Computed values

Ca₃Cl₈V [R3̄m, #166]; DFT-HSE06; theoretical minimum direct band gap 4.35 eV
CaYAgSe2S [Cmcm]; DFT-HSE06; theoretical minimum direct band gap 2.60 eV; theoretical band-gap energy (incl. SOC) 2.19 eV